compound & space group & theory & remark & mixing energy relative to CoPt3Cu4 and FePt3Cu4 in the C2/m structure [meV atom⁻¹] \\
\hline
FeCoPt6Cu8 & P-1 & HISS & doubtful: it includes the strain energy of another functional's geometry & -7.144 \\